Calculated properties

[learned potential, on a structure that it relaxed and DFT didn't] (103) Pd2SBr2 surface (I4_1/amd, No. 141): adsorption energy of CO by a learned potential, which relaxed the structure = -1.17 eV